Simulation summary

formula; space group; functional; remark; result
monoclinic SrBi2O4(100) on a monoclinic AlNbO4(110) substrate, coincidence cell 2; -; r2SCAN+rVV10; -; "work of separation W_sep 0.856 J m-2; closest atomic contact across the interface 1.97 angstrom; interfacial dipole shift -2.31 eV"
antifluorite Mg2Si(111)/hexagonal BeO(10-10) stack; -; r2SCAN+rVV10 with HSE06 band edges; -; "valence band offset ΔEv (positive if lower in BeO) 5.34 eV; conduction band offset ΔEc (positive if lower in BeO) -3.72 eV"
interface between Ti5Ge3 and GaAs(100); -; r2SCAN with HSE06 band edges; "this method failed a lab check: a barrier's change between two contacts on one III–V crystal; this method failed a lab check: a barrier's change between two nitrides or other such compounds on Si or Ge"; "Schottky barrier Φn 0.704 eV; Schottky barrier Φp 0.521 eV"
vertical PtSSe/GaSe heterostructure of monolayers; -; r2SCAN+rVV10 with HSE06 band edges; this method failed a lab check: barrier for holes; valence band offset ΔEv (positive if lower in PtSSe) -0.362 eV
mullite-type Bi2Al4O9(100)/tetragonal CuAlS2(101) stack, coincidence cell 2; -; r2SCAN+rVV10 with HSE06 band edges; -; "valence band offset ΔEv (positive if lower in CuAlS2) -1.49 eV; conduction band offset ΔEc (positive if lower in CuAlS2) -0.765 eV"
I41/amd YSi2(001) on Im-3m W(100); -; r2SCAN+rVV10; -; "work of separation W_sep 4.74 J m-2; closest atomic contact across the interface 2.46 angstrom; CPD 0.0669 eV"
hexagonal Mg(0001) on an α-Ti2Se(010) substrate; -; r2SCAN+rVV10; -; "work of separation W_sep 1.53 J m-2; closest atomic contact across the interface 2.58 angstrom; CPD 0.131 eV"
Ca5Ga2As6; No. 55; DFT (r2SCAN); -; B0 54 GPa